DFT-r2SCAN predicts that MoTa2 (P4/nmm) has a lowest optical phonon at the zone centre (negative if imaginary) of 73.72 cm⁻¹.
DFT-r2SCAN gives CsLiSnBr4Cl2 (C2) (-3% biaxial strain in the (001) plane, other dimensions held) a lowest optical phonon at the zone centre (negative if imaginary) of 30.23 cm⁻¹.
PET-MAD-S 1.6 (machine-learned potential) predicts that NbZrCSi (P-3m1) has a lowest optical phonon at the zone centre (negative if imaginary) of 99.84 cm⁻¹.
DFT-HSE06 predicts that SrIrGe2 (R-3m) has a lowest optical phonon at the zone centre (negative if imaginary) of -52.99 cm⁻¹.
DFT-HSE06 predicts that Ga2ZnO4 spinel (+3% [110] uniaxial strain) has a lowest optical phonon at the zone centre (negative if imaginary) of 126.9 cm⁻¹.
DFT-r2SCAN gives Ti2Pt2Ni2InAl (P-4m2) (+1% uniaxial strain along [001]) a lowest optical phonon at the zone centre (negative if imaginary) of 69.17 cm⁻¹.
PET-OMAD-S (machine-learned potential) gives fluorite-type BaBr2 (Fm-3m) a lowest optical phonon at the zone centre (negative if imaginary) of 91.79 cm⁻¹.
DFT-HSE06 predicts that Al2CuPt2 (P3m1) has a lowest optical phonon at the zone centre (negative if imaginary) of 105.5 cm⁻¹.
DFT-PBEsol predicts that Mg2SeTe (I-42d) (+1.2% biaxial strain in the (001) plane) has a lowest optical phonon at the zone centre (negative if imaginary) of 60.59 cm⁻¹, a mean electronic relative permittivity of 5.280, a long-wavelength refractive index (mean over directions) of 2.298 and a birefringence (extraordinary less ordinary index) of -0.002.
DFT-r2SCAN gives cubic BaF2 (+1.6% biaxial strain in (110), no Poisson relaxation) a lowest optical phonon at the zone centre (negative if imaginary) of 167.6 cm⁻¹.
DFT-HSE06 gives RhIrBaO6 (P312) a lowest optical phonon at the zone centre (negative if imaginary) of 80.26 cm⁻¹.
PET-OMat-S (machine-learned potential) predicts that CoCaS2O8 (C2/m) has a lowest optical phonon at the zone centre (negative if imaginary) of 43.48 cm⁻¹.